Simulation summary

## alpha-quartz silica in P3<sub>2</sub>21, B at an interstitial site (B<sub>i</sub>), total magnetic moment 0 μB for q = -1 and 1 μB for q = -2, metastable configuration at q = -2
HISS + one-dimensional multiphonon theory with HSE06 coupling results
remark: the repulsion is overstated; such values missed their lab check badly, and real capture can be far faster
electron trapping cross-section at 300 K, direct multiphonon mechanism, trap charge -1 before capture: 2.4e-22 cm²

## α-alumina in R-3c, Pt dopant on an Al site (Pt<sub>Al</sub>), net magnetization 2 μB (q = -1), 1 μB (q = -2)
r2SCAN + one-dimensional multiphonon theory with HSE06 coupling results
remark: one charge is never the lowest (negative U); other routes probably dominate; such values missed their lab check badly, and real capture can be far faster
electron trapping cross-section at 300 K, direct multiphonon mechanism, trap charge -1 before capture: 1.2e-17 cm²

## diamond-cubic Ge in Fd-3m, As on Ge's site next to a vacancy of Ge, net spin 1 μB at charge -2 and 0 μB at charge -3
HISS + one-dimensional multiphonon theory with HSE06 coupling results
remark: the carrier changes its orbital on the way; other routes probably dominate; such values missed their lab check badly, and real capture can be far faster
electron trapping cross-section at 300 K, direct multiphonon mechanism, trap charge -2 before capture: 4.5e-17 cm²

## monoclinic hafnium oxide, H at an interstitial site next to a S dopant on an O site (H<sub>i</sub>–S<sub>O</sub>), 3-fold Hf-coordinated O site, mean distance 2.08 Å, total magnetic moment 1 μB for q = 0 and 0 μB for q = -1
HSE06 + one-dimensional multiphonon theory results
remark: one charge is never the lowest (negative U); the host also self-traps holes; from an extrapolated curve; other routes probably dominate; such values missed their lab check badly, and real capture can be far faster
direct nonradiative multiphonon hole capture cross section at T = 300 K, initial charge state -1: 2.8e-20 cm²
direct nonradiative multiphonon hole capture cross section at T = 150 K, initial charge state -1: 7.9e-21 cm²
direct nonradiative multiphonon hole capture cross section at T = 450 K, initial charge state -1: 1.1e-19 cm²
hole capture coefficient C<sub>p</sub> at 300 K by direct multiphonon capture, initial charge state -1: 1.9e-13 cm³/s
apparent activation energy E<sub>σ</sub> for hole capture at charge -1, from the cross-section near 300 K: 0.08 eV

## ZB gallium arsenide, As vacancy next to a Te dopant on an As site (V<sub>As</sub>–Te<sub>As</sub>), net magnetization 1 μB (q = +1), 0 μB (q = 0)
HSE06 + one-dimensional multiphonon theory results
remark: one charge is never the lowest (negative U); one vibration describes it poorly; from an extrapolated curve; such values missed their lab check badly, and real capture can be far faster
direct nonradiative multiphonon hole capture cross section at T = 300 K, initial charge state 0: 2e-14 cm²
direct nonradiative multiphonon hole capture cross section at T = 150 K, initial charge state 0: 3e-14 cm²
direct nonradiative multiphonon hole capture cross section at T = 450 K, initial charge state 0: 1.5e-14 cm²
hole capture coefficient C<sub>p</sub> at 300 K by direct multiphonon capture, initial charge state 0: 3.1e-07 cm³/s
apparent activation energy E<sub>σ</sub> for hole capture at charge 0, from the cross-section near 300 K: -0.02 eV

## hexagonal gallium nitride, Mn dopant on a Ga site next to a F dopant on a N site (Mn<sub>Ga</sub>–F<sub>N</sub>), net magnetization 4 μB (q = +2), 5 μB (q = +1)
DD-r2SCAN + one-dimensional multiphonon theory with HSE06 coupling results
remark: other routes probably dominate; such values missed their lab check badly, and real capture can be far faster
electron trapping cross-section at 300 K, direct multiphonon mechanism, trap charge +2 before capture: 2.1e-24 cm²

## monoclinic zirconia, Fe dopant on a Zr site (Fe<sub>Zr</sub>), net magnetization 4 μB (q = 0), 5 μB (q = -1)
HSE06 + one-dimensional multiphonon theory results
remark: the spin is unsure; the host also self-traps holes; from an extrapolated curve; near or past the s-wave limit, so it only shows fast capture; such values missed their lab check badly, and real capture can be far faster
direct nonradiative multiphonon hole capture cross section at T = 300 K, initial charge state -1: 3.1e-14 cm²
direct nonradiative multiphonon hole capture cross section at T = 150 K, initial charge state -1: 6.9e-14 cm²
direct nonradiative multiphonon hole capture cross section at T = 450 K, initial charge state -1: 1.9e-14 cm²
hole capture coefficient C<sub>p</sub> at 300 K by direct multiphonon capture, initial charge state -1: 2e-07 cm³/s
apparent activation energy E<sub>σ</sub> for hole capture at charge -1, from the cross-section near 300 K: -0.03 eV

## zinc-blende indium phosphide, Ru dopant on an In site (Ru<sub>In</sub>), net magnetization 0 μB (q = +1), 1 μB (q = 0)
HSE06 + one-dimensional multiphonon theory results
remark: other routes probably dominate; such values missed their lab check badly, and real capture can be far faster
direct nonradiative multiphonon hole capture cross section at T = 300 K, initial charge state 0: 1.9e-21 cm²
direct nonradiative multiphonon hole capture cross section at T = 150 K, initial charge state 0: 7.8e-24 cm²
direct nonradiative multiphonon hole capture cross section at T = 450 K, initial charge state 0: 7.3e-20 cm²
hole capture coefficient C<sub>p</sub> at 300 K by direct multiphonon capture, initial charge state 0: 2.7e-14 cm³/s
apparent activation energy E<sub>σ</sub> for hole capture at charge 0, from the cross-section near 300 K: 0.23 eV

## quartz-type germanium dioxide, N dopant on an O site (N<sub>O</sub>), net magnetization 2 μB (q = +1), 1 μB (q = 0)
r2SCAN + one-dimensional multiphonon theory with HSE06 coupling results
remark: the same atoms are lower as another defect; from an extrapolated curve; such values missed their lab check badly, and real capture can be far faster
direct nonradiative multiphonon hole capture cross section at T = 300 K, initial charge state 0: 8.2e-16 cm²

## diamond cubic silicon, C at an interstitial site next to Ge at a substitutional site (C<sub>i</sub>–Ge<sub>Si</sub>), net magnetization 1 μB (q = +1), 0 μB (q = 0)
DD-r2SCAN + one-dimensional multiphonon theory with HSE06 coupling results
remark: other routes probably dominate; such values missed their lab check badly, and real capture can be far faster
electron trapping cross-section at 300 K, direct multiphonon mechanism, trap charge +1 before capture: 6.7e-24 cm²

## cubic Y2O3 in Ia-3, Sc on Y's site, on the Y site with 6 O neighbours at a mean 2.28 Å, net spin 0 μB at charge 0 and 1 μB at charge -1
HISS + one-dimensional multiphonon theory with HSE06 coupling results
remark: from an extrapolated curve; such values missed their lab check badly, and real capture can be far faster
electron trapping cross-section at 300 K, direct multiphonon mechanism, trap charge 0 before capture: 2.9e-17 cm²

## β-silicon nitride in P6<sub>3</sub>/m, H at an interstitial site next to the N vacancy (H<sub>i</sub>–V<sub>N</sub>), 3-fold Si-coordinated N site, mean distance 1.74 Å, total magnetic moment 0 μB for q = -2 and 1 μB for q = -3
HSE06 + one-dimensional multiphonon theory results
remark: the repulsion is overstated; such values missed their lab check badly, and real capture can be far faster
electron trapping cross-section at 300 K, direct multiphonon mechanism, trap charge -2 before capture: 9.4e-24 cm²
electron trapping cross-section at 450 K, direct multiphonon mechanism, trap charge -2 before capture: 2.6e-22 cm²
direct multiphonon electron capture coefficient at 300 K for the defect in charge state -2: 1.3e-16 cm³/s
apparent activation energy for thermally activated electron capture, from σ<sub>n</sub>(T) near 300 K, capture at charge -2: 0.23 eV